DFT results

polar orthorhombic (Pca21) Hf0.5Zr0.5O2 with Al on 6.25% of the cation sites and compensating vacancies on 1.56% of the O sites, clamped to the polar phase's (111) plane at +1% biaxial strain, in its own lowest orientation, one quasi-random Hf15Zr15Al2O63 cell by DFT (r2SCAN) (remark: not checked against measurements) → energy above the polar Pca2_1 film 0.0 meV per formula unit
monoclinic (P21/c) HfO2 with Ba on 3.12% of the cation sites and compensating vacancies on 1.56% of the O sites, clamped to the polar phase's (111) plane at +1% biaxial strain, in its own lowest orientation, one quasi-random Hf31BaO63 cell by DFT-PBEsol (remark: not checked against measurements) → energy above the polar Pca2_1 film 21.0 meV per formula unit
HfO<sub>2</sub> (monoclinic, P21/c), clamped to the polar phase's (001) plane at +2% biaxial strain, in its own lowest orientation by HSE06 on r2SCAN+rVV10 geometries (remark: not checked against measurements) → energy above the polar Pca2_1 film -94.9 meV per formula unit
Pca2₁ Hf<sub>0.5</sub>Zr<sub>0.5</sub>O<sub>2</sub> with 6.25% Y on cation sites, compensated by vacancies on 1.56% of O sites, clamped to the polar phase's (111) plane at +2% biaxial strain, in its own lowest orientation, one quasi-random Hf15Zr15Y2O63 cell by DFT (LDA) (remark: not checked against measurements) → energy above the polar Pca2_1 film 0.0 meV per formula unit
antipolar orthorhombic (Pbca) HfO2 with Mg on 3.12% of the cation sites and compensating vacancies on 1.56% of the O sites, clamped to the polar phase's (001) plane at 0% biaxial strain, in its own lowest orientation, one quasi-random Hf31MgO63 cell by HSE06 on r2SCAN+rVV10 geometries (remark: not checked against measurements) → energy above the polar Pca2_1 film -11.2 meV per formula unit
monoclinic P21/c ZrO<sub>2</sub> with 3.12% cation-site Mg doping and 1.56% of O sites vacant for charge compensation, clamped to the polar phase's (111) plane at -1% biaxial strain, in its own lowest orientation, one quasi-random Zr31MgO63 cell by r2SCAN+rVV10 (remark: not checked against measurements; the monoclinic phase is strongly distorted) → energy above the polar Pca2_1 film 24.8 meV per formula unit
tetragonal-phase ZrO<sub>2</sub> with space group P42/nmc, clamped to the polar phase's (001) plane at +1% biaxial strain, in its own lowest orientation by r2SCAN+rVV10 (remark: this method missed its lab check) → energy above the polar Pca2_1 film 36.4 meV per formula unit
tetragonal (P42/nmc) Hf0.5Zr0.5O2 with Ca on 3.12% of the cation sites and compensating vacancies on 1.56% of the O sites, clamped to the polar phase's (111) plane at +1% biaxial strain, in its own lowest orientation, one quasi-random Zr16Hf15CaO63 cell by HSE06 on r2SCAN+rVV10 geometries (remark: the same calculation in r2SCAN+rVV10 missed its lab check) → energy above the polar Pca2_1 film 32.6 meV per formula unit
Sc-doped tetragonal (P42/nmc) Hf<sub>0.5</sub>Zr<sub>0.5</sub>O<sub>2</sub> with Sc on 6.25% of cation sites and compensating vacancies on 1.56% of O sites, clamped to the polar phase's (111) plane at +2% biaxial strain, in its own lowest orientation, one quasi-random Hf15Zr15Sc2O63 cell by r2SCAN+rVV10 (remark: this method missed its lab check; the tetragonal cell is distorted, and is tetragonal only on average) → energy above the polar Pca2_1 film 16.7 meV per formula unit
Mg-doped tetragonal (P42/nmc) Hf<sub>0.5</sub>Zr<sub>0.5</sub>O<sub>2</sub> with Mg on 3.12% of cation sites and compensating vacancies on 1.56% of O sites, clamped to the polar phase's (111) plane at +1% biaxial strain, in its own lowest orientation, one quasi-random Zr16Hf15MgO63 cell by HSE06 on r2SCAN+rVV10 geometries (remark: the same calculation in r2SCAN+rVV10 missed its lab check; the tetragonal cell is distorted, and is tetragonal only on average) → energy above the polar Pca2_1 film 31.4 meV per formula unit
antipolar orthorhombic Pbca ZrO<sub>2</sub> with a barium cation fraction of 3.12% and a compensating oxygen-vacancy concentration of 1.56% of O sites, clamped to the polar phase's (001) plane at +1% biaxial strain, in its own lowest orientation, one quasi-random Zr31BaO63 cell by r2SCAN+rVV10 (remark: not checked against measurements) → energy above the polar Pca2_1 film -18.7 meV per formula unit
monoclinic P21/c ZrO<sub>2</sub> with 6.25% cation-site Y doping and 1.56% of O sites vacant for charge compensation, clamped to the polar phase's (001) plane at 0% biaxial strain, in its own lowest orientation, one quasi-random Zr30Y2O63 cell by r2SCAN+rVV10 (remark: not checked against measurements) → energy above the polar Pca2_1 film -18.1 meV per formula unit
monoclinic P21/c ZrO<sub>2</sub> with 3.12% cation-site Ca doping and 1.56% of O sites vacant for charge compensation, clamped to the polar phase's (001) plane at -1% biaxial strain, in its own lowest orientation, one quasi-random Zr31CaO63 cell by DFT-PBEsol (remark: not checked against measurements) → energy above the polar Pca2_1 film -36.2 meV per formula unit
tetragonal (P42/nmc) Hf0.5Zr0.5O2, clamped to the polar phase's (111) plane at 0% biaxial strain, in its own lowest orientation, one quasi-random Hf16Zr16O64 cell by DFT (LDA) (remark: the same calculation in r2SCAN+rVV10 missed its lab check) → energy above the polar Pca2_1 film 40.9 meV per formula unit
antipolar orthorhombic (Pbca) HfO<sub>2</sub> doped with 6.25 cat.% Ce, clamped to the polar phase's (001) plane at +2% biaxial strain, in its own lowest orientation, one quasi-random Hf30Ce2O64 cell by DFT (LDA) (remark: not checked against measurements) → energy above the polar Pca2_1 film -21.9 meV per formula unit
P21/c monoclinic phase of Hf<sub>0.5</sub>Zr<sub>0.5</sub>O<sub>2</sub> with Ce dopants occupying 6.25% of cation sites, clamped to the polar phase's (001) plane at +2% biaxial strain, in its own lowest orientation, one quasi-random Hf15Zr15Ce2O64 cell by HSE06 on r2SCAN+rVV10 geometries (remark: not checked against measurements) → energy above the polar Pca2_1 film -86.1 meV per formula unit